RPBE run on Ga2NP (space group P3m1), constrained to the Al2NP lattice finished: density of states N(E) averaged over approximately E_F ± 0.2 eV = 0.062 states/eV per atom